First-principles data

[r²SCAN] calcium yttrium oxoborate (space group #8): mean atomic volume = 12.4 Å3/atom